According to HSE06, Ca_Ga in wurtzite gallium mononitride (charge +1, spin 1, about Cs symmetry, nucleus: Ga with 4 N at 1.94 to 1.95 Å, 4.68 Å from the atom with the most spin, mean of 2 alike) (remark: the isotropic part lacks core polarization) has a ⁶⁹Ga isotropic hyperfine coupling of -5.91 MHz and an anisotropic part (A∥ − a_iso)/2 of the ⁶⁹Ga hyperfine interaction of 1.58 MHz.